Calculated properties

Task: estimate the DD-PBE0 result for interstitial hydrogen in amorphous indium gallium zinc oxide (In:Ga:Zn = 2:3:1) (remark: a learned potential made the glass; not checked against measurements; some of its traps are shallow in r2SCAN, and may ionise in a larger cell).
Answer: site-to-site standard deviation of the +1/-1 thermodynamic transition level 0.28 eV and σ of ε(+1/-1) over sites, after any downhill hop at each charge 0.27 eV

Task: estimate the RPBE on r2SCAN geometries result for Al on Ru's site in amorphous Ru50Zr50 (mean over sites) (remark: not checked against measurements; a learned potential made the glass; some hops differ from the host atom's; sites were chosen for an easy hop of the host's atom).
Answer: impurity–vacancy binding energy with a neighboring V_Ru (positive values mean attraction) -0.21 eV

Task: estimate the r²SCAN result for the Hf–F complex (Hf$_{In}$–F$_{i}$) in InGaZnO$_4$ (indium gallium zinc oxide) (P2/m, monoclinic) (Ga and Zn ordered in rows, charge 0, on the In site with 6 O at 2.17 to 2.23 Å, atom: F with 1 Hf at 2.20 Å, 7 O at 2.27 to 2.69 Å, 2 Zn at 2.29 Å, 1 Ga at 2.32 Å and 2 In at 2.54 to 2.55 Å, part of the defect).
Answer: ground-state Bader charge of F -0.81 e

Task: estimate the ωB97M-V/C-PCM//B3LYP-D4 with no outer waters and a literature proton hydration energy result for the aqueous half-reaction [Ru(C5H7O2)(H2O)4]²⁺ + e⁻ ⇌ [Ru(C5H7O2)(H2O)4]⁺ (ligand, in any protonation state: acetylacetonate) (remark: the same calculation in ωB97M-V/SMD missed its lab check; a structure keeps a stray imaginary mode).
Answer: standard electrode potential relative to the standard hydrogen electrode (SHE) 0.81 V

Task: estimate the HSE06 on r2SCAN geometries result for Pb on Si's site at the 30° Shockley partial in Si (Fd-3m) (Burgers vector 1/6⟨112⟩, line along ⟨110⟩, glide plane (111), core structure: glide set, with its core atoms paired along the line, one defect per 15.4 Å of line) (remark: the same calculation in r2SCAN missed its lab check).
Answer: dislocation binding energy of the defect with charge 0, positive if attractive 0.41 eV

Task: estimate the ωB97M-V//ωB97X-D3(BJ) result for the gas-phase dissociation ReMe3⁻ → ReMe2 + CH3⁻ (remark: not checked against measurements).
Answer: dissociation energy at 0 K 3.08 eV

Q: What does rev-vdW-DF2 give for Pt(MeCp)Me3 adsorbed on bare Ir(111) (molecular adsorption, coverage 0.98 nm⁻²) (remark: the same calculation in r2SCAN+rVV10 missed its lab check)?
A: The adsorption energy E$_{ads}$ (negative = exothermic) is -1.12 eV.

Q: What does r2SCAN on r2SCAN+rVV10 geometries give for a C atom (bonded to H and C; one of 2 alike) of gaseous acetylene (C2H2) (molecule in vacuo)?
A: The Bader charge on C in the ground state is -0.74 e and the Bader atomic charge q(C) in the core-hole final state, hole charge counted is -1.20 e.

Task: estimate the PBEsol with a finer k-mesh on r2SCAN+rVV10 geometries result for a shorted capacitor of wurtzite Al0.67Sc0.33N (0001) on Pt(111) and under Ti-ended TiN(111) (8 cation planes thick, ordered alloy with zigzag chains of the rarer cation, fcc Pt and rock-salt TiN strained to fit the film, abrupt single-domain model, polarized away from the top interface) (remark: the same calculation in HSE06 missed its lab check; the top electrode is strained by up to 5.6%).
Answer: n-type SBH (polarization away from the interface) 0.51 eV, n-type Schottky barrier with polarisation pointing towards the interface 1.92 eV, hole Schottky barrier height with polarization pointing away from the interface 2.42 eV and depth of the valence-band maximum below the electrode Fermi level (P toward the interface) 1.01 eV

Q: What does RPBE ΔSCF on r2SCAN+rVV10 geometries give for a surface Ni atom (bonded to 5 Si, and to Cl and Ti of the adsorbate; 0.3 Å above the adsorbate-free surface's top heavy atom) beside reacted TiCl4 (split into Cl3Ti (on Ni and Si) and Cl (on Si)) on bare NiSi (010) substrate (Pnma axes, b < a, c) (adsorbed at an areal density of 0.89/nm²) (remark: its lab check passed, but had no case like this; the thin slab distorts; the surface is metastable, as it has a lower form; other products may be lower)?
A: The Ni 2p3/2 core-level shift with respect to the substrate line is -0.92 eV.

Task: estimate the RPBE//rev-vdW-DF2 result for *Nb(CH$_3$)Cl$_2$ → *NbCl$_2$ + *CH$_3$ on the Si-terminated (10$\bar{1}$2) facet of NbSi$_2$ (remark: this method puts whole depositions too far uphill; the surface itself rearranges).
Answer: ΔE of reaction with adsorbates at infinite separation -0.10 eV

Task: estimate the PBE0-D3(BJ)//ωB97X-D3(BJ) result for gaseous Mo(PhEt)(CO)2 (name: dicarbonyl(ethylbenzene)molybdenum).
Answer: electronic energy of the triplet state with respect to the singlet state 0.37 eV